Simulation summary

According to r2SCAN+rVV10, C8H24InPSi2 in P-1 has an electrons per atom (filled shells, P 3p) of 3.9, a band centre from the valence band top (filled shells, P 3p) of -1.71 eV, an electrons per atom (filled shells, H 1s) of 0.6 and a band centre from the valence band top (filled shells, H 1s) of -4.64 eV.
At the r2SCAN meta-GGA level, the 237Np Mössbauer spectrum of NpAgO₄ in P2₁/c shows an isomer shift against NpAl2 (Np) of -73 mm/s.